Computed values

Cd3Ga2 (#164), lattice parameters set to Ag3Ga2 values by r2SCAN (remark: without LO-TO splitting) -> highest phonon wavenumber at q = 0 (without LO–TO splitting) 213 cm-1